Computed values

Calculations on the perovskite compound KTaO3 ((001) film at -3% biaxial strain, space group P4mm) with DFT (PBEsol) (remark: not checked against measurements; functionals give different space groups) yield a lowest optical phonon frequency at q = 0 (20-atom cell, no non-analytic correction) of 43 cm-1 and a highest optic-mode wavenumber at the Brillouin-zone centre (cell of 20 atoms, LO–TO splitting omitted) of 995 cm-1.
With DFT (r2SCAN), we obtain for an O atom (bonded to 3 Ga and 1 Zn at 1.90 to 2.16 Å) in amorphous oxide of Ga and Zn in the atomic ratio 2:1 (defect-free, quenched sample 2) (remark: such values missed their lab check; a learned potential made the glass) a C_Q(¹⁷O) of -1.90 MHz and an electric field gradient asymmetry parameter of 0.88.
With DFT (r2SCAN), we obtain for wurtzite Al0.67Sc0.33N doped with 8.33% B on the cation sites (stress-free, one quasi-random Al28Sc16B4N48 cell) a static dielectric constant perpendicular to c at fixed strain of 10.13 and a c-axis static dielectric constant, strain-clamped of 16.48.
Calculations on a free-standing (0001) film of 6 cation layers cut from layered hexagonal (P63/mmc) GaN (indexed on a 3.3 × 3.3 × 4.7 Å cell, bare) with r2SCAN+rVV10 (remark: not checked against measurements) yield an avg. bond length of surface N (CN = 4) of 2.01 Å and an average Bader charge of surface N_4c of -1.61 e.
With r2SCAN+rVV10 with HSE06 band edges, we obtain for the Si_i defect in h-boron nitride in P63/mmc (remark: a lower state may be missing; an unsure finite-size correction; the host's gap may be too narrow) an ε(2+/+) − E_v of 2.28 eV and an E_c − ε(2+/+) of 3.24 eV.
With RPBE, we obtain for a Ga DB backed by three N atoms near the Al0.25Ga0.75N(0001)/Al2O3 interface (0.9 Å into the Al0.25Ga0.75N from interface 1, the Ga face, (0001), of Al0.25Ga0.75N against Al2O3, total charge 0, reaction: Ga• + HF → Ga-F + H) (remark: one path at one site in one model; the released atom ends up bonded, not free; the reactants have a lower arrangement; not checked against measurements) an E_a (forward) of 0.82 eV and a reaction energy, ΔE of 0.43 eV.
Calculations on the gas-phase reaction Ti(OH)(OMe)3 → Ti(OH)(OMe)2 + OMe with PBE0-D3(BJ) (remark: not checked against measurements) yield a bond dissociation energy at 298 K (as an enthalpy) of 371.9 kJ mol⁻¹ and a reaction entropy ΔS_r (298 K, 1 bar) of 175 J/(mol K).
With ωB97X-D3(BJ), we obtain for gaseous ZrF⁻ (triplet, anion of: zirconium monofluoride) a net atomic charge of zirconium in the Hirshfeld scheme of -0.65 e, a net atomic charge of fluorine in the Hirshfeld scheme of -0.35 e, a Hirshfeld N_α − N_β for the Zr atom of 1.98 and a Hirshfeld N_α − N_β for the F atom of 0.02.
With ωB97X-D3(BJ), we obtain for the protonolysis reaction MoCl5 + (CH3)2NNH2 → Mo(CH3N(CH3)NH)Cl4 + HCl in the gas phase an entropy of activation at 298 K with respect to the free reactants (doublet channel, 1 bar standard state) of -200.4 J/(mol K) and a zero-point energy correction to the activation enthalpy from separated reactants (doublet pathway) of -6.1 kJ mol⁻¹.
Calculations on brittle cleavage parallel to the (110) crystallographic plane of cubic Pt (platinum) in Fm-3m (cut between atomic planes 1.39 Å apart) with RPBE on rescaled r2SCAN geometries (remark: not checked against measurements) yield a relaxed work of separation W_sep in the 1×1 surface cell (both surfaces combined) of 3.27 J m-2, a rigid decohesion energy (sum over both surfaces, no relaxation) of 3.52 J m-2 and an ideal cleavage strength (rigid separation, estimated at the opening where the r2SCAN stress peaks) of 23.7 GPa.
Calculations on the C_Se defect in zinc-blende ZnSe with r2SCAN with HSE06 band edges (remark: such peaks were too low in GaN) yield a peak emission energy E_em for hole capture at charge -2 (if radiative) of 1.02 eV.
Calculations on the reaction Ru(Me-amd)2(CO)2* → Ru(Me-amd)2(CO)* + CO* on Al-terminated RuAl(100) (Me-amd: N,N'-dimethylacetamidinate) with harmonic transition-state theory on optB88-vdW//rev-vdW-DF2 (remark: the same calculation in rev-vdW-DF2 missed its lab check on barriers; DFT didn't follow the whole path) yield a log10 of the forward rate constant in s⁻¹ at 200 °C of 2.8, a log10 of the forward rate constant in s⁻¹ at 300 °C of 4.6, a log10 of the forward rate constant in s⁻¹ at 400 °C of 5.9, a log10 of the backward rate constant in site⁻¹ s⁻¹ at 300 °C and unit coverages of -12.5 and a log10 of the reactive sticking coefficient at 300 °C of 0.0.
With r2SCAN + harmonic transition-state theory, we obtain for a Si dangling bond (backed by two Ge and one Si) near the interface of HfO2/SiO2 on Si0.75Ge0.25(001) strained to Si (0.6 Å into the Si0.75Ge0.25 from interface 4, the lower (001) face of Si0.75Ge0.25 against SiO2, total charge +1, reaction: Si-H → bare Si + H in a nearby bond) (remark: one path at one site in one model; only H's modes are counted; no tunnelling; the same calculation in HSE06 missed its lab check) a H/D KIE for the reverse step at 125 °C of 2.0 and a H/D KIE for the reverse step at 400 °C of 1.6.
Calculations on the band of the O-H stretch of OH bonded to two Zn (the lower in wavenumber of 2 such; one mode per cell) on a-InGaZnO4 surface at a coverage of 6.9 OH/nm² (1.2 nm² cell) with DFT (PBEsol) (remark: one small patch, and a learned potential made the glass) yield a d_avg of the bonds involved in the stretching mode of 0.976 Å.
Calculations on the reaction CH3C(CH2)CH2* → tmm* + H* on Ru/Si-terminated CsCl-type RuSi(110) (tmm: trimethylenemethane) with r2SCAN+rVV10//rev-vdW-DF2 (remark: not checked against measurements) yield a reaction energy relative to isolated adsorbed species, without coadsorbate interactions of 0.48 eV.
Calculations on an In atom (bonded to 5 O at 2.01 to 2.59 Å) in In-Ga-Zn oxide (amorphous, 3:1:2 metal atomic ratio) (defect-free, quenched sample 2) with r2SCAN with semicore states (remark: such values missed their lab check, which had only other elements; a learned potential made the glass) yield a nuclear quadrupole interaction constant C_Q(¹¹⁵In) of -341 MHz.
Calculations on a free-standing (110) slab, 0.68 nm thick, of cubic Ir (iridium) in Fm-3m (5 atomic layers, with 9.5 N atoms/nm² adsorbed in an ordered layer on the top face, 300 K, current along [001]) with DFT (r2SCAN) (remark: not checked against measurements; the adsorbed layer is unstable against desorbing as molecules) yield a ballistic Landauer conductance per unit width at μ − E_F = -0.2 eV of 7.61 G₀/nm, a ballistic Landauer conductance per unit width at μ − E_F = -0.1 eV of 8.91 G₀/nm, a ballistic Landauer conductance per unit width at μ − E_F = +0.1 eV of 7.92 G₀/nm and a ballistic Landauer conductance per unit width at μ − E_F = +0.2 eV of 7.30 G₀/nm.
With transition-state theory on rev-vdW-DF2//r2SCAN+rVV10, we obtain for the reaction TiI4 → TiI3* + I* on bare TiN(100) (1.16 nm² cell, gas at 10 Pa) (remark: this method missed its lab check on sticking probabilities) an Arrhenius activation energy E_a with the adsorbed state as initial state, T = 250 °C of 0.74 eV, a log10(k/s⁻¹) from the adsorbed state at 250 °C of 5.9, a common logarithm of the rate coefficient for the reverse process (per second) at 250 °C of 11.9 and a log10 of the forward turnover frequency in s⁻¹ at 250 °C, neglecting the reverse reaction of 4.0.
Calculations on the reaction N-H* + Ru(EtCp)2 → N-Ru(EtCp)* + EtCpH (Ru(EtCp)2 = bis(ethylcyclopentadienyl)ruthenium) at a full inhibitor layer of methanesulfonic acid (bound by MeSO3H + NH2* → CH3SO3* + NH3; 3.4 per nm²), less one molecule per cell, on a-Si3N4 surface bearing 4.3 NH2 groups and 4.3 NH groups per nm² (1.16 nm² cell, gas at 10 Pa) with transition-state theory on optB88-vdW//r2SCAN+rVV10 (remark: not checked against measurements; a spectator ligand has slipped on or left its metal; an unconfirmed saddle; its edge-sharing tetrahedra may be unusually reactive; one patch of a glass that a learned potential made; the slab has a lower form; with estimated vibrations) yield an Arrhenius activation energy E_a with the adsorbed state as initial state, T = 250 °C of 3.10 eV, a log10(k/s⁻¹) from the adsorbed state at 250 °C of -16.9, a common logarithm of the rate coefficient for the reverse process (per second) at 250 °C of 1.6 and a log10 of the reaction probability per impingement at T = 250 °C of -25.4.
Calculations on gaseous GaPh3 with PBE0-D3(BJ) yield a distance from the central Ga to the ligand C atom of 1.947 Å, an intrinsic atomic orbital charge on the central Ga of 0.79 e and a Bader charge of the central Ga atom of 1.34 e.
Calculations on a C atom (in C5H9N2, which has no bond to the surface; bonded to H and 2 N) of reacted 1,3-dimethylimidazol-2-ylidene (turned into C5H9N2 (with H from the slab, with no bond to the surface)) on Ru(0001) with 1 ML of H in fcc sites (coverage 0.99 per nm²) with r2SCAN ΔSCF on r2SCAN+rVV10 geometries (remark: not checked against measurements; other products may be lower) yield an initial-state part of the C 1s shift (relative to C bonded to 2 N in gaseous IMe, after adding the adsorbate-free surface's work function) of 5.06 eV.
Calculations on the gas-phase oxidative-addition pathway from Pt(CH3)2(CO) + NH3 to PtH(CH3)2(NH2)(CO) with ωB97X-D3(BJ) yield an entropy change from separated reactants to the transition state on the singlet potential energy surface at 298 K and 1 bar of -156.3 J/(mol K) and a ZPVE term in the enthalpy barrier for the singlet channel with respect to infinitely separated reactants of -0.8 kJ mol⁻¹.
Calculations on the La_C defect in 3C-carborundum (charge +3, La relaxed off the site, no free-carrier scattering) with HSE06 (partly with r2SCAN force constants) + T-matrix and Boltzmann transport (remark: the same calculation in r2SCAN missed its lab check on dopants that give free carriers; the defect's scattering is probably a little low; may not be converged in the phonon mesh; from a small supercell, whose images affect the defect strongly) yield a defect concentration at which κ_latt(300 K) is 10% below its defect-free value of 1.3e+18 cm⁻³ and a defect concentration at which κ_latt(300 K) is 50% below its defect-free value of 2e+19 cm⁻³.
Calculations on a silicon dangling bond back-bonded to three carbon atoms near the interface of SiO2 on the polar basal faces of 4H-SiC (model #2) (0.7 Å into the 4H-SiC from interface 1, the Si face, (0001), of 4H-SiC against SiO2, total charge 0, reaction: Si• + H2 → Si-H + H) with RPBE (remark: one path at one site in one model; no saddle lies above both ends; the same calculation in HSE06 missed its lab check) yield an E_a (forward) of 0.70 eV.